First-principles data

GGA-PBE gives hexagonal VMgAsP [P-6m2] (2/2 superlattice) a DOS within ~0.4 eV of EF of 0.435 states/eV per atom, a spin polarization near the Fermi level of -13.92 % and a maximum local spin moment of 0.848 μ_B.
GGA-PBEsol predicts that trigonal Nb2Ta2TiHfC6 [P3m1] (2/2 superlattice) has a DOS within ~0.4 eV of EF of 0.301 states/eV per atom.
DFT-LDA predicts that CdZnO2 [P4/mmm] (remark: doubtful) has a DOS within ~0.4 eV of EF of 0.040 states/eV per atom.
rev-vdW-DF2 predicts that Y2Ir2MgAl [Pmma] (2 + 2 superlattice) has a DOS within ~0.4 eV of EF of 0.647 states/eV per atom.
SCAN predicts that tetragonal AuIrNb6 [P-4m2] (2/2 superlattice) has a DOS within ~0.4 eV of EF of 0.878 states/eV per atom.
GGA-PBEsol gives orthorhombic Ni3Sn [Pmmn] a DOS within ~0.4 eV of EF of 0.782 states/eV per atom.
GGA-PBE gives monoclinic PtSnPd2Te4 [Pm] (1/1 superlattice) a DOS within ~0.4 eV of EF of 0.514 states/eV per atom.
rVV10 gives NbMoS4 [Cm] a DOS within ~0.4 eV of EF of 0.557 states/eV per atom.
PBE+D3(BJ) predicts that trigonal VWSe2Te2 [P3m1] has a DOS within ~0.4 eV of EF of 0.342 states/eV per atom, a spin polarization near the Fermi level of -25.04 % and a maximum local spin moment of 0.763 μ_B.
GGA-PBE gives cubic Co4WTi [F-43m] a DOS within ~0.4 eV of EF of 1.612 states/eV per atom, a spin polarization near the Fermi level of -9.79 % and a maximum local spin moment of 0.412 μ_B.
GGA-PBEsol predicts that hexagonal AgCuLi2F4 [P-6m2] (1/1 superlattice) has a DOS within ~0.4 eV of EF of 0.267 states/eV per atom.
GGA-PBEsol gives monoclinic Si3Ge3Sn2 [Pm] (1/1 superlattice) a DOS within ~0.4 eV of EF of 0.120 states/eV per atom.